crystal	case	method	remark	result
transfer of one hydrogen atom from CH3CH2OH* to the surface, leaving CH3CH2O*, on Ir(111) initially covered with 1.9 EtCp groups/nm²	cell cross-section 1.61 nm^2	r²SCAN+rVV10//rev-vdW-DF2	the same calculation in rev-vdW-DF2 missed its lab check on clean surfaces' barriers	activation barrier from the adsorbed reactant 0.66 eV; reverse activation barrier from the separately adsorbed products 0.62 eV
the reaction Ru(CO)5* → Ru(CO)4* + CO* on Al-terminated RuAl(100) precovered with 3.1 CH3CH(CH2)CH3 per nm²	1.61 nm² cell	rev-vdW-DF2	this method missed its lab check on clean surfaces' barriers	activation barrier from the adsorbed reactant 0.88 eV; energy of the transition state relative to the gas-phase reactant -0.83 eV; energy of the transition state less that on the clean surface, both relative to the gas 1.07 eV
TaI4–I bond-breaking step TaI5* → TaI4* + I* on Al-terminated Al3Ta(110) with 7.2 CH3 nm⁻² preadsorbed	cell cross-section 1.4 nm^2	optB88-vdW//rev-vdW-DF2	the same calculation in rev-vdW-DF2 missed its lab check on clean surfaces' barriers; the layer has a lower arrangement that the search missed; the layer rearranges into a higher form than its reference, and a lower one may exist; only an estimate, as no saddle converged	activation barrier from the adsorbed reactant 0.28 eV
Si2H6* → SiH3SiH2* + H* on Cl-precovered, Si-terminated NiSi2(111) (9.5 Cl/nm²)	cell cross-section 1.15 nm^2	RPBE//rev-vdW-DF2	the surface itself rearranges; the layer rearranges into a higher form than its reference, and a lower one may exist; the reactant is unbound in this method, so this means little	activation barrier from the adsorbed reactant 2.58 eV
dissociation of adsorbed CH2CHCH into CHCHCH* and H* on Al-terminated NiAl(100)	-	r²SCAN+rVV10//rev-vdW-DF2	the same calculation in rev-vdW-DF2 missed its lab check	activation barrier from the adsorbed reactant 0.89 eV
SiH4* dissociation into SiH3* and H* on the Si-terminated (112) surface of tetragonal MoSi2 with 6.5 preadsorbed Br atoms per nm²	cell cross-section 1.24 nm^2	optB88-vdW//rev-vdW-DF2	the same calculation in rev-vdW-DF2 missed its lab check on clean surfaces' barriers; the surface itself rearranges; the layer has a lower arrangement that the search missed; the layer rearranges into a higher form than its reference, and a lower one may exist	activation barrier from the adsorbed reactant 0.69 eV
fragmentation of adsorbed SiI2CH3 into CH3 and SiI2 adspecies on Si-terminated Mo5Si3(110)	-	optB88-vdW//rev-vdW-DF2	the same calculation in rev-vdW-DF2 missed its lab check	activation barrier from the adsorbed reactant 1.26 eV
the reaction SiH3CH3* → SiH2CH3* + H* on Si-terminated Mo3Si(110) precovered with 17.0 O per nm²	1.35 nm² cell	r²SCAN+rVV10//rev-vdW-DF2	the same calculation in rev-vdW-DF2 missed its lab check on clean surfaces' barriers; the surface itself rearranges; the layer rearranges into a lower form than its reference; it may split as it lands; the layer has a lower arrangement that the search missed; counts from the reactant's rearranged layer; the top may be too high, as its layer is in a higher form than the reactant's; the search may have missed a lower arrangement of the layer; may include a further rebuilding of the surface	activation barrier from the adsorbed reactant 1.11 eV
reaction Al(dmap)Cl* → AlCl* + dmap* on Al/Cu-terminated η2-CuAl(001) (axes b < c < a)	dmap: 1-dimethylamino-2-propoxide	optB88-vdW//rev-vdW-DF2	the same calculation in rev-vdW-DF2 missed its lab check; DFT didn't follow the whole path	activation barrier from the adsorbed reactant 1.31 eV
MoO2Br2* dissociation to MoOBr2* + O* on O/Mo(321) with an initial coverage of 10.8 O atoms/nm²	cell cross-section 1.11 nm^2	rev-vdW-DF2	this method missed its lab check on clean surfaces' barriers; the layer rearranges into a higher form than its reference, and a lower one may exist; the barrier may be too high, as the path starts above the reactants' lowest state; the saddle has no imaginary mode on a rigid slab; the surface itself rearranges	activation barrier from the adsorbed reactant 1.13 eV
the reaction HfH(cyclo[CCHCHCHCH])Cp(NH)Cl* → HfH(cyclo[CCHCHCHCH])CpCl* + NH* on Hf/N-terminated HfN(100)	-	optB88-vdW//rev-vdW-DF2	the same calculation in rev-vdW-DF2 missed its lab check; the barrier may be too low, as DFT didn't follow the whole path	activation barrier from the adsorbed reactant 2.07 eV
reaction RuCp2* → Ru(cyclo[CCHCHCHCH])(Cp)* + H* on Ru(0001) precovered with 3.8 CO per nm²	cell cross-section 1.59 nm^2	rev-vdW-DF2	this method missed its lab check on clean surfaces' barriers	activation barrier from the adsorbed reactant 0.33 eV; energy of the transition state less that on the clean surface, both relative to the gas -0.27 eV
the reaction Cu(P(CH3)3)(acac)* → Cu(CH3C(O)CHC(CH2)O)(P(CH3)3)* + H* on Al-terminated θ-CuAl2(001) precovered with 15.9 Al per nm²	1.83 nm² cell, acac: acetylacetonate	optB88-vdW//rev-vdW-DF2	the same calculation in rev-vdW-DF2 missed its lab check on clean surfaces' barriers; an adsorbed state may be short-lived; the surface itself rearranges	activation barrier from the adsorbed reactant 1.18 eV
dissociation of adsorbed CoCl2 into CoCl* and Cl* on the Co/Si-terminated (100) surface of CoSi at a Cl precoverage of 8.5 nm⁻²	cell cross-section 1.17 nm^2	r²SCAN+rVV10//rev-vdW-DF2	the same calculation in rev-vdW-DF2 missed its lab check on clean surfaces' barriers; the surface itself rearranges; the energy of spin polarization is rev-vdW-DF2's; the layer rearranges into a higher form than its reference, and a lower one may exist; an adsorbed state may be short-lived; the barrier may be too high, as the path starts above the reactants' lowest state; only an estimate, as no saddle converged; the slab's lower magnetic state isn't used; may be off by tenths of an eV, from the treatment of spin	activation barrier from the adsorbed reactant 1.04 eV
bond-breaking step HCHO* → CH2* + oxygen adatom on rhodium (111) with a preadsorbed CO density of 9.9 nm⁻²	cell cross-section 1.01 nm^2	r²SCAN+rVV10//rev-vdW-DF2	the same calculation in rev-vdW-DF2 missed its lab check on clean surfaces' barriers; the slab's lower magnetic state isn't used	activation barrier from the adsorbed reactant 1.50 eV; reverse activation barrier from the separately adsorbed products 1.28 eV; energy of the transition state relative to the gas-phase reactant 0.46 eV; energy of the transition state less that on the clean surface, both relative to the gas 0.71 eV
SiH4* → SiH3* + H* on the Si/Ti-terminated C54-TiSi2(131) surface (lattice parameters a < b < c)	-	RPBE//rev-vdW-DF2	-	activation barrier from the adsorbed reactant 0.06 eV; energy of the transition state relative to the gas-phase reactant -0.37 eV
step HCl* → Cl* + H* on the Si-terminated NbSi2(10-12) surface with a Cl precoverage of 5.2 nm⁻²	cell cross-section 1.53 nm^2	RPBE//rev-vdW-DF2	-	activation barrier from the adsorbed reactant 0.43 eV; reverse activation barrier from the separately adsorbed products 1.45 eV
dissociation of adsorbed CH3C(CH3)NCCHN into adsorbed CH3C(CH2)NCCHN and H on the Co/Si-terminated CoSi2(110) surface	-	RPBE//rev-vdW-DF2	-	activation barrier from the adsorbed reactant 1.33 eV
dissociation of adsorbed cyclo[CCHCHCHCH] into cyclo[CCCHCHCH]* and H* on Si/Ti-terminated Ti5Si3(0001)	-	r²SCAN+rVV10//rev-vdW-DF2	the same calculation in rev-vdW-DF2 missed its lab check; run without spin, with rev-vdW-DF2's change with spin added; the program warned about an electronic state	activation barrier from the adsorbed reactant 0.31 eV
RhF6* ⟶ RhF5* + F* on a 7.6 nm⁻² I-precovered, Si-terminated RhSi(011) surface (MnP type, b < a < c)	cell cross-section 1.58 nm^2	RPBE//rev-vdW-DF2	the layer rearranges into a higher form than its reference, and a lower one may exist	activation barrier from the adsorbed reactant 0.14 eV; energy of the transition state less that on the clean surface, both relative to the gas 2.83 eV
the reaction cyclo[CH2CH2CH2CH2CH2CH2CHCH]* → cyclo[CH2CH2CH2CHCH2CH2CHCH]* + H* on Pt(111)	-	optB88-vdW//rev-vdW-DF2	the same calculation in rev-vdW-DF2 missed its lab check	activation barrier from the adsorbed reactant 1.06 eV; energy of the transition state relative to the gas-phase reactant -0.77 eV
reaction Al(N(CH3)2)(C2H5)2* → Al(N(CH3)2)(C2H5)* + C2H5* on Al-terminated D023-ZrAl3(110)	-	r²SCAN+rVV10//rev-vdW-DF2	the same calculation in rev-vdW-DF2 missed its lab check	activation barrier from the adsorbed reactant 0.25 eV; energy of the transition state relative to the gas-phase reactant -2.11 eV
reaction Si3H8* → SiH3SiH2* + SiH3* on Ru/Si-terminated CsCl-type RuSi(110) precovered with 2.1 tmm per nm²	0.97 nm² cell, tmm: trimethylenemethane	r²SCAN+rVV10//rev-vdW-DF2	the same calculation in rev-vdW-DF2 missed its lab check on clean surfaces' barriers; an adsorbate has partly split; it may split as it lands; the barrier may be far too high, as the path may not begin at the reactant's lowest pose; the layer rearranges into a higher form than its reference, and a lower one may exist	activation barrier from the adsorbed reactant 2.28 eV
the reaction CH3I* → CH3* + I* on Sc/Si-terminated ScSi(010) (axes c < a < b)	-	r²SCAN+rVV10//rev-vdW-DF2	the same calculation in rev-vdW-DF2 missed its lab check	activation barrier from the adsorbed reactant 0.03 eV; energy of the transition state relative to the gas-phase reactant -0.91 eV
SiI3OC(CH3)(CHC(CH3)(O))* → acac* + SiI3* over NiSi(010), Ni/Si termination, axes b < a < c	acac: acetylacetonate	rev-vdW-DF2	this method missed its lab check; a lower, chelated state may have been missed; it probably has a faster way to split; only an estimate, as no saddle converged	activation barrier from the adsorbed reactant 0.14 eV
the reaction Hf(MeCp)(CH3)* → Hf(CH3)* + (MeCp)* on Si-terminated HfSi(210) (axes b < c < a)	-	RPBE//rev-vdW-DF2	-	activation barrier from the adsorbed reactant 2.48 eV
reaction Al(CH3CH(CH2)CH3)(iPr-amd)* → Al(iPr-amd)* + CH3CH(CH2)CH3* on Al-terminated Ni2Al3(10-11)	iPr-amd: N,N'-diisopropylacetamidinate	optB88-vdW//rev-vdW-DF2	the same calculation in rev-vdW-DF2 missed its lab check; a much lower path may exist	activation barrier from the adsorbed reactant 1.31 eV
the reaction CH3C(C)NCCHN* → CH3C(C)NC* + HCN* on Al/Co-terminated CoAl(110) precovered with 3.3 AlCl per nm²	0.91 nm² cell	RPBE//rev-vdW-DF2	the barrier may be too high, as the path starts above the reactants' lowest state	activation barrier from the adsorbed reactant 1.21 eV; reverse activation barrier from the separately adsorbed products 2.06 eV; energy of the transition state less that on the clean surface, both relative to the gas 0.26 eV
the reaction MoH2(NH3)Cp2* → MoH2Cp2* + NH3* on Mo/N-terminated β-Mo2N(001)	-	rev-vdW-DF2	this method missed its lab check; an adsorbate's ring lies on the surface, and has nearly left its metal; the barrier may be far too high, as the path may not begin at the reactant's lowest pose	activation barrier from the adsorbed reactant 1.20 eV
the reaction SiH2I2* → SiH2I* + I* on Si-terminated IrSi(011) (axes b < a < c) precovered with 8.9 Cl per nm²	1.57 nm² cell	optB88-vdW//rev-vdW-DF2	the same calculation in rev-vdW-DF2 missed its lab check on clean surfaces' barriers; it may split as it lands; DFT didn't follow the whole path	activation barrier from the adsorbed reactant 0.99 eV
the reaction AlH(CH3)2* → Al(CH3)2* + H* on Al-terminated Al3Ti(110) precovered with 6.4 I per nm²	1.4 nm² cell	RPBE//rev-vdW-DF2	the surface itself rearranges; the layer rearranges into a lower form than its reference; an adsorbed state may be short-lived; the layer has a lower arrangement that the search missed; the barrier may be far too high, as the path may not begin at the reactant's lowest pose; counts from the reactant's rearranged layer; the top may be too high, as its layer is in a higher form than the reactant's	activation barrier from the adsorbed reactant 0.51 eV
HCl(ads) → Cl(ads) + H(ads) on Al/Rh-terminated RhAl(110) with a preadsorbed O coverage of 8.9 nm⁻²	cell cross-section 1.01 nm^2	rev-vdW-DF2	this method missed its lab check on clean surfaces' barriers; the surface itself rearranges; an adsorbed state may be short-lived; only a state on top of the layer, and a chemisorbed one may have been missed; the saddle has no imaginary mode on a rigid slab; may include a further rebuilding of the surface	activation barrier from the adsorbed reactant 0.04 eV